Computed values

B<sub>6</sub>N<sub>3</sub>As<sub>2</sub>P (space group P31m, no. 157)
functional: DFT-PBE
energy of mixing from B2NP and B2NAs in the P3m1 structure: -0.084 meV/atom